Simulation summary

* ZnIn2Cl4 [C2/m]: r2SCAN+rVV10 (remark: without LO-TO splitting) ω_max(Γ) 267 cm-1
* Rb3NbSe4 [I-43m]: PBEsol (remark: without LO-TO splitting) ω_max(Γ) 306 cm-1
* CdMgPtSb [F-43m]: N12 (remark: without LO-TO splitting) ω_max(Γ) 209 cm-1
* Y2LuAlS6 [R3]: r2SCAN (remark: without LO-TO splitting) ω_max(Γ) 343 cm-1